CdZn$_{3}$Mg$_{2}$S$_{2}$Se$_{4}$ (P1)
functional: HSE06
highest zone-centre vibration of the computed cell: 345.6 cm⁻¹
energy of mixing from MgCd2SSe2 and MgZn2SSe2 in the Cmc21 structure: 3.641 meV/atom

Li$_{2}$NaBrI$_{2}$ (I4/mmm)
functional: HSE06
remark: doubtful: it includes the strain energy of another functional's geometry
energy of mixing from Na3BrI2 and Li3BrI2 in the I4/mmm structure: 6.427 meV/atom

Al$_{4}$IrRh$_{3}$ (P4/mmm)
functional: MACE-MPA-0 (machine-learned potential)
remark: without LO-TO splitting
highest zone-center phonon frequency: 379 cm⁻¹

Al$_{3}$Sc$_{2}$La (P4/mmm)
functional: r2SCAN
resistivity times mean free path, ρλ (along c): 45.19 10⁻¹⁶ Ω m²